First-principles data

| crystal | space group | system | functional | E_surf [J m-2] |
|---|---|---|---|---|
| SrBeI4 | P21/c | (001) surface | r2SCAN+rVV10 | 0.15 |